Calculated properties

Fe2CoSn (space group F-43m), dilute Mg solute
functional: r2SCAN
heat of solution of Mg: 0.27 eV
heat of solution of Mg at saturation: 0.66 eV
change of volume by one atom of Mg: 9.9 Å³

ZnNaP (space group P63/mmc, hexagonal)
functional: r2SCAN
formation energy: -0.55 eV/atom

raspite-type lead tungstate, neutral vacancy on the W sublattice
functional: r2SCAN
change of the net moment by a vacancy: 0.00 μB

Y3InN (space group Pm-3m), (100) surface
functional: r2SCAN
adsorption energy of whole H2 in r2SCAN: -0.29 eV